At the HSE06 hybrid DFT level, Ag on Ga's site in CuAu-ordered GaAlAs2 (P-4m2) (an ordered alloy) shows a lowest stable charge state q of -2 e.

According to rev-vdW-DF2//r²SCAN+rVV10, the reaction F(g) → F(surface) on fluorine-modified NiSi(010) (initially bare, 10.6 adsorbed F/nm², Pnma indexing with b as the smallest lattice constant) (lateral cell area of 1.13 nm²) (remark: not checked against measurements; a rebuilt layer, which a real surface needn't reach; the starting surface has a lower form) has a cumulative average reaction energy up to this coverage, starting from zero of -5.16 eV.